r²SCAN predicts that Si substituting for Co at the coincidence interface of Si-terminated CoSi2(111) with Ru(0001) (most stable site, one antisite atom per 0.86 nm², matched at 7:13 surface cells, rotated by 5.2°, Ru strained by 2% and 2%) (remark: an idealized interface, with no sites tried inside the Ru) has a shortest Si-Ru distance from the antisite atom of 2.57 Å, a shortest Si-Si distance from the antisite atom of 2.60 Å, a Bader charge of the Si antisite atom of 0.12 e and a Voronoi volume of the Si antisite atom of 14.7 Å³.